Computed values

| crystal | case | method | remark | Cu 2p3/2 core-electron binding energy (CEBE) from E_F on a scale anchored to one measured line [eV] | ΔBE(Cu 2p3/2) vs. the substrate peak [eV] | Cu 2p3/2 initial-state shift vs. the substrate line [eV] | Cu 2p3/2 final-state shift vs. the substrate line [eV] |
|---|---|---|---|---|---|---|---|
| bare Cu(111) | surface Cu atom (bonded to 9 Cu, and to Si of the adsorbate; level with the adsorbate-free surface's top heavy atom; one of 2 alike) beside reacted SiMe2Cl2 (split into C2H6ClSi (on Cu) and Cl (on Cu)), coverage 1.14 per nm² | r2SCAN ΔSCF on r2SCAN+rVV10 geometries | its lab check passed, but had no case like this; other products may be lower | 932.85 | 0.05 | 0.04 | 0.01 |